DFT results

Task: estimate the r2SCAN and r2SCAN+rVV10 result for AsOF3 (space group P1).
Answer: high-frequency dielectric constant ε_∞ 2.31, lattice contribution to the permittivity ε_latt 2.17, refractive index 1.52, n_max − n_min 0.141, sub-bandgap reflectance 0.043 and α_el 4.61 Å³ per formula unit

Task: estimate the r2SCAN and r2SCAN+rVV10 result for orthorhombic HgCd3Se4 (space group #31).
Answer: high-frequency dielectric constant ε_∞ 7.40, lattice contribution to the permittivity ε_latt 4.57, refractive index 2.72, n_max − n_min 0.010, sub-bandgap reflectance 0.214 and α_el 37.1 Å³ per formula unit

Task: estimate the r2SCAN+U and HSE06 result for Ca2NbWO6 (space group P21/c).
Answer: high-frequency dielectric constant ε_∞ 7.29, lattice contribution to the permittivity ε_latt 15.7, refractive index 2.70, n_max − n_min 0.059, sub-bandgap reflectance 0.211 and α_el 19.8 Å³ per formula unit

Task: estimate the r2SCAN and r2SCAN+rVV10 result for BeCdSn2As4 (space group I-4).
Answer: high-frequency dielectric constant ε_∞ 13.0, lattice contribution to the permittivity ε_latt 2.26, refractive index 3.60, n_max − n_min 0.031, sub-bandgap reflectance 0.319 and α_el 37.9 Å³ per formula unit

Q: What does hybrid DFT (HSE06) give for orthorhombic Y3O2F5 (space group #62)?
A: The high-frequency dielectric constant ε_∞ is 2.80, the refractive index is 1.67, the n_max − n_min is 0.047, the sub-bandgap reflectance is 0.063 and the α_el is 11.6 Å³ per formula unit.

Q: What does hybrid DFT (HSE06) give for orthorhombic FeAlF5 (space group #71)?
A: The high-frequency dielectric constant ε_∞ is 2.06, the refractive index is 1.44, the n_max − n_min is 0.007, the sub-bandgap reflectance is 0.032 and the α_el is 5.17 Å³ per formula unit.

Task: estimate the DFT (r2SCAN) result for monoclinic Mg2AsPO7 (space group #8) (remark: has imaginary modes).
Answer: high-frequency dielectric constant ε_∞ 2.80, refractive index 1.67, n_max − n_min 0.044, sub-bandgap reflectance 0.064, α_el 11.0 Å³ per formula unit and maximum polar LO phonon wavenumber 1162 cm⁻¹

Task: estimate the hybrid DFT (HSE06) result for tetragonal GdBi2O4I (space group #123).
Answer: high-frequency dielectric constant ε_∞ 5.72, refractive index 2.39, n_max − n_min 0.186, sub-bandgap reflectance 0.168 and α_el 21.9 Å³ per formula unit

Task: estimate the hybrid DFT (HSE06) result for monoclinic BiMgO(PO4) (space group #14).
Answer: high-frequency dielectric constant ε_∞ 3.38, refractive index 1.84, n_max − n_min 0.098, sub-bandgap reflectance 0.087 and α_el 10.7 Å³ per formula unit

Task: estimate the hybrid DFT (HSE06) result for orthorhombic Sr2ZnSbP (space group #36).
Answer: high-frequency dielectric constant ε_∞ 8.34, refractive index 2.89, n_max − n_min 0.279, sub-bandgap reflectance 0.236 and α_el 24.4 Å³ per formula unit

Task: estimate the r2SCAN and r2SCAN+rVV10 result for ErAgTe2 (space group P-421m).
Answer: high-frequency dielectric constant ε_∞ 9.89, lattice contribution to the permittivity ε_latt 7.68, refractive index 3.14, n_max − n_min 0.134, sub-bandgap reflectance 0.268 and α_el 20.4 Å³ per formula unit

Q: What does r2SCAN+rVV10 and HSE06 give for triclinic Cs4Fe2S5 (space group #2)?
A: The high-frequency dielectric constant ε_∞ is 4.05, the lattice contribution to the permittivity ε_latt is 4.17, the refractive index is 2.01, the n_max − n_min is 0.281, the sub-bandgap reflectance is 0.113 and the α_el is 41.4 Å³ per formula unit.